Computed values

PdScP [Pnma, #62] | DFT-r2SCAN | volume 15.8 Å³/atom
Gd4Si2O7Se3 [I4_1/amd, #141] | DFT-HSE06 | calculated least direct gap 3.07 eV
AlSiSe3 [P-31m] | DFT-r2SCAN | electronic permittivity by r2SCAN 6.91
NbTa15Li16O48(0 0 1) [Cm, #8] | DFT-r2SCAN | surface energy 0.99 J/m2
InSc [P4/mmm, #123] | r2SCAN+rVV10 | shear modulus 41 GPa | Young's modulus 105 GPa
Mo2Cu3O9(1 2 1) [P-1, #2] | DFT-r2SCAN | adsorption energy of H2O by r2SCAN -0.86 eV | adsorption energy of NH3 by r2SCAN -1.25 eV | adsorption energy of H2O less that of NH3 by r2SCAN 0.393 eV
BeZnS2 [R3m, #160], Si_S defect | r2SCAN, against HSE06's band edges | defect's donor level, below the conduction-band bottom 2.98 eV | defect's acceptor level, above the valence-band top 1.85 eV | defect's deepest level, from the nearer band edge 1.85 eV
Gd2Sn2O7 [Fd-3m], (110) surface | DFT-r2SCAN | ionization energy 4.93 eV
OsLa16O16Se3S8(0 2 3) [Cm, #8] | DFT-r2SCAN | surface energy 0.73 J/m2
InSe2 [C2/m, #12] | r2SCAN+rVV10 | volume 26.1 Å³/atom
Sn2Te3 [Pnma, #62] | vdW-DF3-opt2 | energy of formation -0.18 eV/atom
BiCo2Ho5 [I4/mcm, #140] | r2SCAN+rVV10 | energy of formation -0.35 eV/atom
Ag16Al15BTe8Se24 [P1] | HSEsol | calculated band gap with spin-orbit coupling 2.02 eV | density 5.26 g/cm³ | energy above competing phases 29 meV/atom
GaIr3O8 [Immm] | DFT-r2SCAN | density 10.24 g/cm³ | energy above competing phases -14 meV/atom | cohesive energy 5.08 eV/atom | states at Fermi level 0.35 per eV per atom
Hg2Pd5Mg(2 2 1) [Cmmm, #65], slab: large | DFT-r2SCAN | adsorption energy of H by r2SCAN -0.58 eV | adsorption energy of O by r2SCAN 0.87 eV | adsorption energy of H less that of O by r2SCAN -1.45 eV
IrNiBa2(0001) [R3m, #160] | RPBE | adsorption energy of H by RPBE -0.38 eV | adsorption energy of S by RPBE -2.215 eV | adsorption energy of H less that of S by RPBE 1.84 eV
InScS3 [Cmc2_1, #36] | DFT-r2SCAN | static permittivity that screens a point charge 11.4
GaHf4C2 [R-3m, #166] | DFT-r2SCAN | density 11.77 g/cm³ | energy above competing phases 72 meV/atom | cohesive energy 7.01 eV/atom | states at Fermi level 0.31 per eV per atom
CdSb4Se7 [P-3m1] | r2SCAN+rVV10 | bulk modulus 39 GPa
MgSO3(10-10) [R-3, #148] | DFT-r2SCAN | surface energy 0.44 J/m2
LuCaNaF6 [P3, #143] | DFT-r2SCAN | density 5.49 g/cm³ | energy above competing phases -6 meV/atom | cohesive energy 5.47 eV/atom
WNb12Bi3O36 [P1, #1] | DFT-r2SCAN | volume 12.9 Å³/atom
Zr5Sn2C3 [R-3m] | DFT-r2SCAN | volume 17.1 Å³/atom
InTa2Se4 [Imm2], (010) surface | r2SCAN+rVV10 | work function 4.12 eV